At the DFT (r2SCAN) level, F on O's site in amorphous In-Ga oxide (In:Ga = 1:1) (remark: a learned potential made the glass; not checked against measurements; the sites that gave a value needn't be typical) shows a standard deviation over sites of the Fermi level, counted upwards from the conduction band minimum, at which the ion takes two electrons and parts into a neutral O vacancy and a distant ion (charge +1) of 0.21 eV.
According to DD-PBE0, F on O's site in amorphous In-Ga-Zn oxide (In:Ga:Zn = 10:1:1) (remark: a learned potential made the glass; not checked against measurements; the sites that gave a value needn't be typical; some of the neutral vacancies are shallow in r2SCAN, and may ionise in a larger cell) has a standard deviation over sites of the Fermi level, counted upwards from the conduction band minimum, at which the ion takes two electrons and parts into a neutral O vacancy and a distant ion (charge +1) of 0.30 eV.